r2SCAN shifted to the HSE06 gap predicts that Ca2LaRuO6 (Pc) has a refractive index for 589 nm light polarised at an angle of 57° to the a-axis of 2.27, a refractive index (589 nm, 23° from c) of 2.32 and a RI at 589 nm (along b) of 2.34.
r2SCAN shifted to the HSE06 gap gives glaserite-type thallium(I) molybdate (P3̄m1, No. 164) a refractive index at 589 nm (E ⊥ c) of 2.21 and a refractive index nc at 589 nm of 2.20.
r2SCAN shifted to the HSE06 gap predicts that RbCrUO₆(OH)·H₂O (P2₁/c, No. 14) has a refractive index for 589 nm light polarised at an angle of 29° to the a-axis of 1.89, a refractive index (589 nm, 52° from c) of 1.90 and a RI at 589 nm (along b) of 1.91.
r2SCAN shifted to the HSE06 gap gives KBa₃RuO₆ (potassium barium ruthenium oxide) (R3̄c, No. 167) a refractive index at 589 nm (E ⊥ c) of 2.23 and a refractive index nc at 589 nm of 2.18.
r2SCAN shifted to the HSE06 gap with spin–orbit coupling gives Na₃Bi₂InS₆ (sodium bismuth indium sulfide) (C2/m, No. 12) a refractive index at 589 nm normal to the ab plane of 2.99, a refractive index for 589 nm light polarised parallel to the a-axis of 3.45 and a RI at 589 nm (along b) of 3.46.
r2SCAN+U shifted to the HSE06 gap predicts that Ni15O16 (R-3m) has a refractive index at 589 nm (E ⊥ c) of 2.48 and a refractive index nc at 589 nm of 2.80.
r2SCAN shifted to the HSE06 gap gives CsNaRe2O8 (P-3m1) a refractive index at 589 nm (E ⊥ c) of 1.74 and a refractive index nc at 589 nm of 1.73.
r2SCAN shifted to the HSE06 gap predicts that Rb₂Cu(H₂P₂O₇)₂·2H₂O (P1̄, No. 2) has an index of refraction at 41° to the b-axis for a wavelength of 589 nm of 1.47, a refractive index for 589 nm light polarised at an angle of 32° to the a-axis of 1.47 and a refractive index (589 nm, 34° from c) of 1.51.
r2SCAN+rVV10 shifted to the HSE06 gap gives Cs₂CaSn₂S₄ (cesium calcium tin sulfide) (C2/m, No. 12) a refractive index for 589 nm light polarised at an angle of 31° to the a-axis of 2.53, a refractive index (589 nm, 56° from c) of 2.72 and a RI at 589 nm (along b) of 2.73.
r2SCAN+rVV10 shifted to the HSE06 gap gives Sn₄SiTe₆ (Cc, No. 9) a refractive index for 589 nm light polarised parallel to the a-axis of 3.73, a refractive index at 589 nm normal to the ab plane of 4.14 and a RI at 589 nm (along b) of 4.09.
r2SCAN shifted to the HSE06 gap predicts that Na₃MnH₇ (sodium manganese hydride) (Fmm2, No. 42) has a refractive index for 589 nm light polarised parallel to the a-axis of 1.82, a RI at 589 nm (along b) of 1.77 and a refractive index nc at 589 nm of 1.80.
r2SCAN+rVV10 shifted to the HSE06 gap predicts that RbKSiSe₃ (C2/m, No. 12) has a RI at 589 nm (along b) of 2.02, a RI at 589 nm (almost normal to the bc plane) of 2.15 and a refractive index (589 nm, 4° from c) of 2.16.
r2SCAN shifted to the HSE06 gap gives PdCrO₄ (palladium chromium oxide) (Cmmm, No. 65) a refractive index for 589 nm light polarised parallel to the a-axis of 3.49, a RI at 589 nm (along b) of 4.24 and a refractive index nc at 589 nm of 3.75.
r2SCAN shifted to the HSE06 gap predicts that K₂Ag₂US₄ (potassium silver uranium sulfide) (C2/m, No. 12) has a refractive index for 589 nm light polarised at an angle of 8° to the a-axis of 2.19, a refractive index (589 nm, nearly ⊥ ab plane) of 2.38 and a RI at 589 nm (along b) of 2.44.
r2SCAN shifted to the HSE06 gap predicts that BiPtSbO₆ (P3̄1c, No. 163) has a refractive index at 589 nm (E ⊥ c) of 2.47 and a refractive index nc at 589 nm of 2.39.
r2SCAN shifted to the HSE06 gap gives BiIr2O6 (P-31m) a refractive index at 589 nm (E ⊥ c) of 0.82 and a refractive index nc at 589 nm of 0.58.